Simulation summary

HSEsol run on (100) Pt8Al surface in I4/mmm, 4.1 Å thick film (remark: doubtful: it includes the strain energy of another functional's geometry) finished: surface energy = 2.57 J/m²
PET-MAD-S 1.6 (machine-learned potential) run on Zr2TiCu in P4/mmm, (110) surface, 8.7 Å film finished: surface energy = 1.74 J/m²
r2SCAN+D3(BJ) run on (001) BaTiS4 surface in C2/c, 11.1 Å thick film finished: surface energy = 0.40 J/m²
MEAM (force field) run on (101) MnCo5 surface in P4/mmm, 11.9 Å thick film finished: surface energy = 1.95 J/m²
r2SCAN+D3(BJ) run on Y6Au5Sn in Cmmm, (010) surface, 7.6 Å film finished: surface energy = 1.28 J/m²
BLYP run on (11-20) RbCrSe2 surface in R3m, 3.8 Å thick film (remark: doubtful: it includes the strain energy of another functional's geometry) finished: surface energy = 0.05 J/m²
r2SCAN+rVV10 run on (110) Nb5In surface in P4/mmm, 4.8 Å thick film (remark: doubtful: it includes the strain energy of another functional's geometry) finished: surface energy = 2.20 J/m²
DFT (LDA) run on (100) LaAuInGa2 surface in Imm2, 8.7 Å thick film (remark: doubtful: it includes the strain energy of another functional's geometry) finished: surface energy = 1.16 J/m²
MS-B86bl run on TiPdP in Pnma, (001) surface, 7.3 Å film (remark: doubtful: it includes the strain energy of another functional's geometry) finished: surface energy = 1.68 J/m²
DFT-PBEsol run on (100) Rh4Ni3Ge surface in I4/mmm, 9.5 Å thick film finished: surface energy = 2.33 J/m²
vdW-DF2 run on (100) Cs2TlVSe4 surface in I-42m, 12.7 Å thick film (remark: doubtful: it includes the strain energy of another functional's geometry) finished: surface energy = 0.24 J/m²
rev-vdW-DF2 run on (001) HfNbSn surface in I4/mmm, 22.7 Å thick film (remark: doubtful: it includes the strain energy of another functional's geometry) finished: surface energy = 1.30 J/m²
DFT (LDA) run on (110) Ni2CuAl3 surface in P4/mmm, 6.1 Å thick film (remark: doubtful: it includes the strain energy of another functional's geometry) finished: surface energy = 1.76 J/m²
MACE-MPA-0 (machine-learned potential) run on ZrGa2Al in I-4m2, (100) surface, 3.9 Å film finished: surface energy = 1.45 J/m²
r2SCAN+D3(BJ) run on (001) Sr2CaAu surface in Pnma, 10.7 Å thick film finished: surface energy = 0.69 J/m²
MS-B86bl run on (10-10) Ti3Nb3Ge2Si surface in P-62m, 5.9 Å thick film (remark: doubtful: it includes the strain energy of another functional's geometry) finished: surface energy = 2.36 J/m²